Simulation summary

cadmium-doped 4H-SiC (P6_3mc) containing 3.0×10²¹ cm⁻³ of substitutional Cd_C (6.25% of that sublattice), periodic array of neutral dopants, site beside 4 Si (hexagonal), at the undoped r2SCAN lattice, site symmetry 3m, no spin-orbit coupling
functional: r2SCAN meta-GGA
remark: not checked against measurements; the structure may be peculiar to so small a cell; another form is close in energy, and other methods may prefer it
ratio of doped to undoped valence-band velocity, folding-corrected, at the level for one hole per dopant: 0.73
surviving spectral weight of the unfolded band (VB, at the energy for 1 hole/dopant): 64 %
Cd-projected weight of the valence band at the energy reached by one hole per dopant: 0.3 %
percentage of valence-band character on the replaced atom in the pristine host at the Fermi energy set by one hole per dopant: 4.6 %

BAs (F-43m) at a substitutional Te doping level of 5.7×10²⁰ cm⁻³ (As-site dopant fraction x = 1.56%), periodic array of neutral dopants, at the undoped r2SCAN lattice, no spin-orbit coupling
functional: HSE06 on r2SCAN geometries
remark: not checked against measurements
Fermi velocity relative to that of the undoped band, corrected for supercell zone folding: 1
spectral weight of the unfolded band at the Fermi surface: 96 %
Te band character at E<sub>F</sub>: 4.6 %
fraction of the band on the replaced host atom prior to doping, at the Fermi surface: 0.9 %

heavily thallium-doped 3C-SiC (F-43m) with 1.56% carbon-site substitution (7.6×10²⁰ cm⁻³), periodic array of neutral dopants, at the undoped r2SCAN lattice, no spin-orbit coupling
functional: TASK on r2SCAN geometries
remark: not checked against measurements
ratio of doped to undoped valence-band velocity, folding-corrected, at the level for one hole per dopant: 0.88
surviving spectral weight of the unfolded band (VB, at the energy for 1 hole/dopant): 82 %
Tl-projected weight of the valence band at the energy reached by one hole per dopant: 0.5 %
percentage of valence-band character on the replaced atom in the pristine host at the Fermi energy set by one hole per dopant: 1.1 %

cubic BN (F-43m) doped with S on 1.56% of the N sites (1.3×10²¹ cm⁻³), periodic array of neutral dopants, at the undoped r2SCAN lattice, no spin-orbit coupling
functional: TASK on r2SCAN geometries
remark: not checked against measurements
Fermi velocity relative to that of the undoped band, corrected for supercell zone folding: 0.97
spectral weight of the unfolded band at the Fermi surface: 97 %
S band character at E<sub>F</sub>: 5.8 %
fraction of the band on the replaced host atom prior to doping, at the Fermi surface: 0.6 %

ZnSe (F-43m) at a substitutional Na doping level of 3.4×10²⁰ cm⁻³ (Zn-site dopant fraction x = 1.56%), periodic array of neutral dopants, at the undoped r2SCAN lattice, no spin-orbit coupling
functional: TASK on r2SCAN geometries
remark: not checked against measurements
Fermi velocity relative to that of the undoped band, corrected for supercell zone folding: 0.85
spectral weight of the unfolded band at the Fermi surface: 83 %
Na band character at E<sub>F</sub>: 0.1 %
fraction of the band on the replaced host atom prior to doping, at the Fermi surface: 0.4 %

SiGe (F-43m) at a substitutional O doping level of 3.7×10²⁰ cm⁻³ (Ge-site dopant fraction x = 1.56%), ordered alloy, periodic array of neutral dopants, at the undoped r2SCAN lattice, site symmetry mm2, no spin-orbit coupling
functional: LAK on r2SCAN geometries
remark: not checked against measurements
conduction band velocity normalized to the undoped band's at the level one electron per dopant would reach (corrected for the dopant array's band folding): 1.06
spectral weight of the unfolded conduction band at the level corresponding to one electron per dopant: 65 %
O contribution to the conduction band at the energy reached by filling it with one electron per dopant: 1.7 %
projection of the pristine host conduction band onto the atom the dopant replaces, at the Fermi energy assuming one electron per dopant: 0.8 %

Zn2SnO4 (P4122) with Mo on 6.25% of the Zn sites (1.5×10²¹ cm⁻³), periodic array of neutral dopants, site beside 6 O, at the undoped r2SCAN lattice, no spin-orbit coupling
functional: HSE06 on r2SCAN geometries
remark: not checked against measurements
Fermi velocity relative to that of the undoped band, corrected for supercell zone folding: 0.99
spectral weight of the unfolded band at the Fermi surface: 97 %
Mo band character at E<sub>F</sub>: 1.7 %
fraction of the band on the replaced host atom prior to doping, at the Fermi surface: 1.1 %

InAlP<sub>2</sub> (space group P-4m2) in which Mg replaces 3.12% of the In atoms (3.4×10²⁰ cm⁻³), ordered alloy, periodic array of neutral dopants, at the undoped r2SCAN lattice, no spin-orbit coupling
functional: LAK on r2SCAN geometries
remark: not checked against measurements
Fermi velocity relative to that of the undoped band, corrected for supercell zone folding: 0.96
spectral weight of the unfolded band at the Fermi surface: 89 %
Mg band character at E<sub>F</sub>: 0.6 %
fraction of the band on the replaced host atom prior to doping, at the Fermi surface: 0.5 %

Zn2SnO4 (P4122) with Sb on 6.25% of the Zn sites (1.5×10²¹ cm⁻³), periodic array of neutral dopants, site beside 4 O, at the undoped r2SCAN lattice, site symmetry 2, no spin-orbit coupling
functional: r2SCAN meta-GGA
remark: not checked against measurements
Fermi velocity relative to that of the undoped band, corrected for supercell zone folding: 0.87
spectral weight of the unfolded band at the Fermi surface: 79 %
Sb band character at E<sub>F</sub>: 6.0 %
fraction of the band on the replaced host atom prior to doping, at the Fermi surface: 1.9 %

α-Ga2O3 (R-3c) with Ti on 3.12% of the Ga sites (1.3×10²¹ cm⁻³), periodic array of neutral dopants, at the undoped r2SCAN lattice, site symmetry 1, no spin-orbit coupling
functional: TASK on r2SCAN geometries
remark: not checked against measurements; another form is close in energy, and other methods may prefer it
conduction band velocity normalized to the undoped band's at the level one electron per dopant would reach (corrected for the dopant array's band folding): 0.97
spectral weight of the unfolded conduction band at the level corresponding to one electron per dopant: 95 %
Ti contribution to the conduction band at the energy reached by filling it with one electron per dopant: 2.1 %
projection of the pristine host conduction band onto the atom the dopant replaces, at the Fermi energy assuming one electron per dopant: 1.7 %

cubic BN (F-43m) doped with Sn on 1.56% of the B sites (1.3×10²¹ cm⁻³), periodic array of neutral dopants, at the undoped r2SCAN lattice, no spin-orbit coupling
functional: r2SCAN meta-GGA
remark: not checked against measurements
Fermi velocity relative to that of the undoped band, corrected for supercell zone folding: 0.95
spectral weight of the unfolded band at the Fermi surface: 95 %
Sn band character at E<sub>F</sub>: 7.5 %
fraction of the band on the replaced host atom prior to doping, at the Fermi surface: 0.9 %

Si3Ge (P-4m2) with Be on 2.08% of the Si sites (7.5×10²⁰ cm⁻³), ordered alloy, periodic array of neutral dopants, site beside 2 Si and 2 Ge, at the undoped r2SCAN lattice, site symmetry mm2, no spin-orbit coupling
functional: TASK on r2SCAN geometries
remark: not checked against measurements; another form is close in energy, and other methods may prefer it
Fermi velocity relative to that of the undoped band, corrected for supercell zone folding: 0.95
spectral weight of the unfolded band at the Fermi surface: 82 %
Be band character at E<sub>F</sub>: 4.9 %
fraction of the band on the replaced host atom prior to doping, at the Fermi surface: 1.4 %

GaP (F-43m) at a substitutional C doping level of 7.7×10²⁰ cm⁻³ (P-site dopant fraction x = 3.12%), periodic array of neutral dopants, at the undoped r2SCAN lattice, no spin-orbit coupling
functional: LAK on r2SCAN geometries
remark: not checked against measurements
Fermi velocity relative to that of the undoped band, corrected for supercell zone folding: 0.98
spectral weight of the unfolded band at the Fermi surface: 98 %
C band character at E<sub>F</sub>: 2.3 %
fraction of the band on the replaced host atom prior to doping, at the Fermi surface: 2.3 %

bulk AlP (F-43m) in which Cd substitutes for 6.25% of the Al (N_Cd = 1.5×10²¹ cm⁻³), periodic array of neutral dopants, at the undoped r2SCAN lattice, no spin-orbit coupling
functional: LAK on r2SCAN geometries
remark: not checked against measurements; the mass is rough, as the band is strongly mixed
Fermi velocity relative to that of the undoped band, corrected for supercell zone folding: 0.93

GaSb (F-43m) at a substitutional P doping level of 5.5×10²⁰ cm⁻³ (Sb-site dopant fraction x = 3.12%), periodic array of neutral dopants, at the undoped r2SCAN+rVV10 lattice, no spin-orbit coupling
functional: LAK on r2SCAN geometries
remark: not checked against measurements
conduction band velocity normalized to the undoped band's at the level one electron per dopant would reach (corrected for the dopant array's band folding): 0.97
spectral weight of the unfolded conduction band at the level corresponding to one electron per dopant: 89 %
P contribution to the conduction band at the energy reached by filling it with one electron per dopant: 3.1 %
projection of the pristine host conduction band onto the atom the dopant replaces, at the Fermi energy assuming one electron per dopant: 1.6 %

Hf-doped anatase TiO<sub>2</sub> (I41/amd) with 6.25% of the Ti sites substituted (1.8×10²¹ cm⁻³), periodic array of neutral dopants, at the undoped r2SCAN lattice, no spin-orbit coupling
functional: TASK on r2SCAN geometries
remark: not checked against measurements
conduction band velocity normalized to the undoped band's at the level one electron per dopant would reach (corrected for the dopant array's band folding): 1.02
spectral weight of the unfolded conduction band at the level corresponding to one electron per dopant: 92 %
Hf contribution to the conduction band at the energy reached by filling it with one electron per dopant: 0.3 %
projection of the pristine host conduction band onto the atom the dopant replaces, at the Fermi energy assuming one electron per dopant: 6.0 %

Tl-doped β-Ga2O3 (C2/m, 1.67% of Ga sites substituted, 6.3×10²⁰ cm⁻³), neutral dopant in a periodic supercell, site coordinated by 6 O, undoped r2SCAN lattice parameters, C_s site symmetry, without SOC
functional: r2SCAN meta-GGA
remark: not checked against measurements; another form is close in energy, and other methods may prefer it
conduction band velocity normalized to the undoped band's at the level one electron per dopant would reach (corrected for the dopant array's band folding): 0.94
spectral weight of the unfolded conduction band at the level corresponding to one electron per dopant: 86 %
Tl contribution to the conduction band at the energy reached by filling it with one electron per dopant: 11 %
projection of the pristine host conduction band onto the atom the dopant replaces, at the Fermi energy assuming one electron per dopant: 0.9 %

ZnSe (F-43m) at a substitutional In doping level of 3.4×10²⁰ cm⁻³ (Zn-site dopant fraction x = 1.56%), periodic array of neutral dopants, at the undoped r2SCAN lattice, no spin-orbit coupling
functional: TASK on r2SCAN geometries
remark: not checked against measurements; its carriers are neither clearly free nor bound
conduction band velocity normalized to the undoped band's at the level one electron per dopant would reach (corrected for the dopant array's band folding): 0.90
spectral weight of the unfolded conduction band at the level corresponding to one electron per dopant: 78 %
In contribution to the conduction band at the energy reached by filling it with one electron per dopant: 8.9 %
projection of the pristine host conduction band onto the atom the dopant replaces, at the Fermi energy assuming one electron per dopant: 0.7 %

Mo-doped Zn<sub>2</sub>SnO<sub>4</sub> (P<sub>4122</sub>) with 3.12% of the Zn sites substituted (7.7×10²⁰ cm⁻³), periodic array of neutral dopants, site beside 6 O, at the undoped r2SCAN lattice, no spin-orbit coupling
functional: r2SCAN meta-GGA
remark: not checked against measurements
Fermi velocity relative to that of the undoped band, corrected for supercell zone folding: 0.98
spectral weight of the unfolded band at the Fermi surface: 99 %
Mo band character at E<sub>F</sub>: 0.7 %
fraction of the band on the replaced host atom prior to doping, at the Fermi surface: 0.6 %

β-Ga2O3 (C2/m) with Re on 4.17% of the Ga sites (1.6×10²¹ cm⁻³), periodic array of neutral dopants, site beside 6 O, at the undoped r2SCAN lattice, site symmetry m, no spin-orbit coupling
functional: HSE06 on r2SCAN geometries
remark: not checked against measurements
conduction band velocity normalized to the undoped band's at the level one electron per dopant would reach (corrected for the dopant array's band folding): 0.98
spectral weight of the unfolded conduction band at the level corresponding to one electron per dopant: 97 %
Re contribution to the conduction band at the energy reached by filling it with one electron per dopant: 0.9 %
projection of the pristine host conduction band onto the atom the dopant replaces, at the Fermi energy assuming one electron per dopant: 2.1 %

bulk InAs (F-43m) in which Sn substitutes for 6.25% of the As (N_Sn = 1.1×10²¹ cm⁻³), periodic array of neutral dopants, at the undoped r2SCAN+rVV10 lattice, no spin-orbit coupling
functional: r2SCAN meta-GGA
remark: not checked against measurements; the mass is rough, as the band is strongly mixed
Fermi velocity relative to that of the undoped band, corrected for supercell zone folding: 1.03